With r2SCAN, we obtain for YAu8Zn4 (space group I4/mmm) a mean Bader effective charge QB of Y of 1.92 e, a mean Bader effective charge QB of Au of -0.51 e and a mean Bader effective charge QB of Zn of 0.54 e.

Calculations on Ni3Pt12Al (space group #123) with r2SCAN yield a mean Bader effective charge QB of Ni of 0.55 e, a mean Bader effective charge QB of Pt of -0.32 e and a mean Bader effective charge QB of Al of 2.22 e.

With r2SCAN, we obtain for Ca4MgZnIn2 (space group R-3m) a mean Bader effective charge QB of Ca of 1.29 e, a mean Bader effective charge QB of Mg of 0.09 e, a mean Bader effective charge QB of Zn of -1.14 e and a mean Bader effective charge QB of In of -2.05 e.

With r²SCAN+U, we obtain for HgUBr6 (space group #2) a mean Bader effective charge QB of Hg of 0.79 e, a mean Bader effective charge QB of U of 2.25 e and a mean Bader effective charge QB of Br of -0.51 e.

Calculations on BaPtAuAl5 (space group #44) with r2SCAN yield a mean Bader effective charge QB of Ba of 1.21 e, a mean Bader effective charge QB of Pt of -4.17 e, a mean Bader effective charge QB of Au of -3.52 e and a mean Bader effective charge QB of Al of 1.30 e.

Calculations on Nd2PdGa12 (space group #125) with r2SCAN yield a mean Bader effective charge QB of Nd of 1.45 e, a mean Bader effective charge QB of Pd of -0.96 e and a mean Bader effective charge QB of Ga of -0.16 e.

Calculations on Hf2Co2Sn (space group Cmmm) with r2SCAN yield a mean Bader effective charge QB of Hf of 1.44 e, a mean Bader effective charge QB of Co of -1.13 e and a mean Bader effective charge QB of Sn of -0.63 e.

With r²SCAN+U, we obtain for La3YCu2O8 (space group #99) a mean Bader effective charge QB of La of 2.10 e, a mean Bader effective charge QB of Y of 2.23 e, a mean Bader effective charge QB of Cu of 1.04 e and a mean Bader effective charge QB of O of -1.33 e.